Calculated properties

r2SCAN+rVV10 run on Be/Si co-substituted GaN in the layered hexagonal phase, kept flat, with cation-site fractions of 12.5% and 12.5%, respectively, stress-free, one quasi-random Ga36Be6Si6N48 cell finished: mean Bader charge on Ga atoms = 1.70 e, mean Bader charge on Si atoms = 3.13 e, mean Bader charge on Be atoms = 1.74 e, mean Bader charge on N atoms = -1.88 e
rev-vdW-DF2 run on interstitial fluorine just below the silicon-terminated (011) surface of IrSi, axes b < a < c, the most weakly bound atom of an adsorbed layer of 5.1 F atoms/nm² (4 per cell), with the others left on the surface, most stable site 2.15 to 4.3 Å deep (remark: a whole plane shifted sideways, so it may depend on the slab's size) finished: largest shift in a host atom's position caused by all fluorine atoms in the cell = 0.76 angstrom, elastic energy stored in the cell's host lattice by all its fluorine atoms = 2.71 eV
LAK on r2SCAN geometries run on non-crystalline In-Zn oxide of metal composition In:Zn = 2:1, In atom (neighbours O at 2.03, 2.07, 2.15, 2.21 and 2.33 Å; nearest metal In at 3.10 Å; 2.47 Å from the defect) at an O vacancy (charge +2; the missing O was bonded to 3 In; nearest metals In at 1.9 Å, In at 2.2 Å, In at 2.5 Å, In at 3.0 Å and In at 3.2 Å) (remark: such values missed their lab check, which had only other elements; a learned potential made the glass) finished: ¹¹⁵In C_Q = -257 MHz, electric field gradient asymmetry parameter = 0.32
B3LYP-D4/C-PCM run on the first intermediate in the aqueous oxidation of the Si-Si bond of Si(SiH3)3-SiH3 (a cluster model of silicon) by H2O2 with HF, 3 further explicit waters, etchant at 1 mol/L, its parts already together, multistep oxidation; at this point: with the bond whole finished: Si–Si_LG distance (LG: leaving group) = 2.493 angstrom
DD-PBE0 on HSE06 geometries run on monoclinic gallium sesquioxide, aluminum-zinc pair (Al_Ga–Zn_Ga), charge +1, spin 1, on the Ga site with 4 O at a mean 1.84 Å and the Ga site with 6 O at a mean 2.00 Å, about C1 symmetry, nucleus: Zn with 4 O at 1.85 to 2.02 Å, part of the defect, 2.02 Å from the atom with the most spin (remark: the isotropic part lacks core polarization) finished: ⁶⁷Zn isotropic hyperfine interaction A_iso = -12.2 MHz, Zn-67 anisotropic HFCC A_dip (A∥ = A_iso + 2A_dip) = 0.61 MHz
one-shot HSE06 on r2SCAN+rVV10 orbitals and geometries run on a free-standing (111) film of 5 cation layers cut from cubic (fluorite, Fm-3m) CeO2, with 3 HCl taken up on each face per 51 Å² cell (remark: not checked against measurements; sensitive to the arrangement of H; the k-mesh can miss a band edge) finished: ionisation energy I (mean of top and bottom faces) = 8.32 eV
PBEsol ΔSCF on r2SCAN+rVV10 geometries run on bare β-Si3N4(0001), C atom (in C6H17N2Si; bonded to 3 H and N; C-N 1.50 Å; one of 3 alike) of reacted SiMe2(NMe2)2 (split into C6H17N2Si (on N and Si) and H (on N)), coverage 0.67 per nm² (remark: not checked against measurements; the surface is metastable, as it has a lower form; other products may be lower) finished: C 1s XPS chemical shift vs. C bonded to 3 H and one N in gas-phase BDMADMS = 0.60 eV
r2SCAN+rVV10 run on Sc_Se defect in a free-standing 2H-WSe₂ monolayer finished: charge state with the lowest formation energy at midgap EF = 0.00 e
LDA run on perovskite CaTiO₃ supercell of 8 formula units with 1 Ca replaced by Bi and another 1 by Na, lowest arrangement found, stress-free, space group Pm, pseudocubic axes a ≤ b ≤ c, single domain at 0 K and fixed strain (remark: the same calculation in r2SCAN+rVV10 missed its lab check; the perovskite cell's tilts and polarity may come from its cation order; the cell is polar, so this may be a frozen ferroelectric's response; r2SCAN+rVV10 overestimates undoped CaTiO3's permittivity) finished: relative permittivity εr in the a direction from the D–E chord between ±1 MV/cm = 142, polarization change ΔP along a under an applied field of 1 MV/cm = 12.46 μC/cm², energy storage density at 1 MV/cm along the a axis = 5.71 J/cm³
DD-r2SCAN run on w-aluminium nitride, hafnium atom occupying an aluminum lattice site (Hf_Al), net spin 1 μB at charge 0 and 2 μB at charge -1 (remark: the spin is unsure) finished: acceptor level (0/1-) above Ev = 5.98 eV, acceptor level (0/1-) below Ec = 0.66 eV
r2SCAN run on non-crystalline In–Ga–Zn oxide with [In]:[Ga]:[Zn] = 2:1:3, O atom (bonded to 1 In, 1 Ga and 2 Zn; 3.45 Å from the defect) at an O vacancy (charge +2; the missing O was bonded to 2 In and 1 Zn; nearest metals Zn at 2.3 Å, In at 2.3 Å, In at 2.8 Å, In at 3.1 Å and In at 3.2 Å) (remark: such values missed their lab check; a learned potential made the glass) finished: ¹⁷O quadrupolar coupling constant C_Q = 1.94 MHz, electric field gradient asymmetry parameter = 0.24
DD-PBE0 + transition-state theory with r2SCAN prefactors run on interstitial H in amorphous In2O3, 180-atom sample no. 6 (remark: a learned potential made the glass; the activation energy is too high, to judge by measurements) finished: log10 of the diffusion pre-exponential factor D0 in cm²/s, charge state +1, 100 to 400 °C = -1.7